ωB97M-V/C-PCM//B3LYP-D4 gives the formation of Ta(O)(OH)2(NH2) and Ta(O)F(OH)2 from HF and Ta(O)(OH)2(NHTa(O)(OH)2) in an aqueous medium (1 M undissociated species in pure water, implicit solvent only) (remark: checked against only a few measurements) a free energy of reaction ΔGr (T = 25 °C) of -56.4 kJ mol⁻¹.
DFT-r2SCAN gives an H atom (of a hydroxyl; nearest O at 0.972 and 2.10 Å; its O has Zn at 2.04 Å (which has 5 O), In at 2.22 Å (6 O)) at interstitial H (charge +1; as a hydroxyl; nearest metals Zn at 2.5 Å, Ga at 2.6 Å, In at 2.6 Å, Zn at 2.9 Å and In at 3.1 Å) in amorphous InGaZnO4 (cooled at 270 K/ps) (remark: such values missed their lab check, which had only other elements; a learned potential made the glass) a C_Q (e²qQ/h) of ²H of 0.279 MHz and a quadrupole asymmetry parameter η of 0.04.
CCSD(T)//PBE0-D3(BJ) predicts that the gas-phase reaction AlCl2(NiPr2) → AlCl2(NHiPr) + propene (remark: not checked against measurements) has a ΔrH(298 K) of 59.1 kJ mol⁻¹.
HSE06-D3(BJ)//r2SCAN+rVV10 with a ωB97M-V cluster correction gives the reaction GeH3C4H9(g) → GeH2C4H9* + H* (dissociative adsorption) at two bonded surface atoms (bare Ge and bare Ge) on H-covered Ge(110) surface, apart from the reacting sites (cell cross-section 1.36 nm² parallel to the surface) (remark: r2SCAN+rVV10 missed its lab check on barriers) an activation energy from the adsorbed state of 0.83 eV, a transition-state energy relative to the separated reactants of 0.14 eV, an energy barrier of the reverse step of 2.19 eV and a ΔE‡_overall, largest rise from any state to a subsequent one of 0.83 eV.
transition-state theory on r2SCAN+rVV10 predicts that (dimethylamino)trimethylsilane adsorbed on bare Ru(0001) (1.01 nm² cell) has an Arrhenius activation energy of molecular desorption at 250 °C of 1.42 eV, a lg(A/s⁻¹) for desorption of the undissociated molecule, T = 250 °C of 18.7, a 150 °C rate constant for desorption as the intact molecule, as log10(k/s⁻¹) of 1.7, a 250 °C rate constant for desorption as the intact molecule, as log10(k/s⁻¹) of 5.0, a 350 °C rate constant for desorption as the intact molecule, as log10(k/s⁻¹) of 7.2 and a 450 °C rate constant for desorption as the intact molecule, as log10(k/s⁻¹) of 8.7.
DFT-r2SCAN predicts that substitutional Ga on the P site at a perfect screw dislocation in InP [F-43m] (Burgers vector 1/2⟨110⟩, line along ⟨110⟩, core structure: glide set, reconstructed with a double period, one defect per 16.7 Å of line) (remark: this method missed its lab check in Si) has a defect–dislocation binding energy at EF = EV + 0.25 eV, positive for attraction of 1.69 eV and a defect–dislocation binding energy at EF = EV + 0.93 eV, positive for attraction of 1.33 eV.
r2SCAN+rVV10 predicts that the reaction Mo(NMe2)4 → C8H23MoN4* + H* (by C-H scission; Mo(NMe2)4 = tetrakis(dimethylamido)molybdenum) at a full inhibitor layer of acetic acid (bound by AcOH → C2H3O2* + ½ H2; 7.4 per nm²), less one molecule per cell, on bare tungsten(110) (cell footprint 1.48 nm²) (remark: an unconfirmed saddle; the inhibitors move aside, over an unknown barrier) has a length of the reacting C–H bond in the transition-state structure of 1.91 angstrom, a length of the reacting H–W bond in the transition-state structure of 1.85 angstrom and a length of the reacting C–W bond in the transition-state structure of 3.64 angstrom.
B3LYP-D4/C-PCM with no outer waters gives aqueous [Ga(C6H5O)(H2O)5]²⁺ (octahedral, singlet, ligand bound by 1 phenolic O; ligand, in any protonation state: phenolate) a harmonic wavenumber of the highest-frequency mode of 3802 cm⁻¹.
DFT-HSE06 predicts that ScNiB4 [Pbam] (crystal structure from r2SCAN, cell edges c, a, b in order of increasing length) has a ballistic conductance per unit area across the (111) plane of 0.494 ×10¹⁵ S/m².
DFT-r2SCAN predicts that one H substituting for O in amorphous In-Ga-Zn oxide (In:Ga:Zn = 3:1:2) (averaged over sites, Fermi level at EC, chemical potentials from ½O2 and ½H2) (remark: a learned potential made the glass; not checked against measurements; some of its traps are shallow in r2SCAN, and may ionise in a larger cell) has a defect formation energy, q = -1 of 5.08 eV.
HSE06 on r2SCAN+rVV10 geometries gives polar orthorhombic (Pca21) ZrO2 with Y on 12.5% of the cation sites and Nb on 12.5% of the cation sites (stress-free, one quasi-random Zr24Y4Nb4O64 cell, uniform polarization reversal with oxygen crossing the cation planes, through Pbcm) (remark: not checked against measurements) a switching barrier Eb of 146.2 meV per formula unit.
r2SCAN+rVV10 predicts that the etch step (*O)3Zr(OH) + HF(g) + H2O(g) → (*O)3ZrF + H2O(g) + H2O(g) (HF replacing OH, with H2O as the proton's relay; Zr in place of the reacting Si atom) on α-cristobalite SiO2(101) slab terminated by 4.9 single Si–OH groups per nm² of surface (computational cell spanning 1.63 nm² in the surface plane) (remark: not checked against measurements) has an E_rxn (non-interacting products minus non-interacting reactants) of -0.51 eV, a relative energy of the adsorbed product state (separated reactants = 0) of -1.66 eV and an E(both gaseous products desorbed) − E(both adsorbed) of 1.15 eV.